DFT results

Task: estimate the DFT-r2SCAN result for interstitial Be in hexagonal Pd2Ge [P-62m] (remark: with the framework broken).
Answer: Eb of one added Be atom -0.06 eV

Task: estimate the DFT-r2SCAN result for Be at an interstitial site in cubic CoAl2 [Fd-3m].
Answer: Eb of one added Be atom -0.98 eV, ΔV on adding one Be atom 15.0 Å3 and Δμ_tot of the cell upon incorporation of a single Be atom 0.00 Bohr magnetons

Q: What does DFT (LDA) give for interstitial Be in A15 Nb3Si [Pm-3n]?
A: The Eb of one added Be atom is -1.96 eV, the ΔV on adding one Be atom is 12.1 Å3 and the Δμ_tot of the cell upon incorporation of a single Be atom is 0.00 Bohr magnetons.

Task: estimate the DFT-r2SCAN result for interstitial Be in Zr2TiN [Immm].
Answer: Eb of one added Be atom -1.44 eV, ΔV on adding one Be atom 9.8 Å3 and Δμ_tot of the cell upon incorporation of a single Be atom 1 Bohr magnetons

Task: estimate the DFT-r2SCAN result for interstitial Be in Sc2(CN2)3 [R-3c] (remark: with the framework broken).
Answer: Eb of one added Be atom -2.33 eV

Q: What does DFT-r2SCAN give for interstitial Be in ε-Cu3Sn [Pmmn]?
A: The Eb of one added Be atom is -1.42 eV, the ΔV on adding one Be atom is 16.4 Å3 and the Δμ_tot of the cell upon incorporation of a single Be atom is 0.00 Bohr magnetons.

Q: What does DFT-r2SCAN give for Be at an interstitial site in orthorhombic Nb3AlC [Cmcm]?
A: The Eb of one added Be atom is -2.05 eV, the ΔV on adding one Be atom is 9.9 Å3 and the Δμ_tot of the cell upon incorporation of a single Be atom is 0.00 Bohr magnetons.

Task: estimate the r²SCAN+rVV10 result for Be at an interstitial site in trigonal ordered CdTe0.8Se0.2 [P3m1] (remark: with one Cd atom pushed out of its site, with the framework broken).
Answer: Eb of one added Be atom -1.60 eV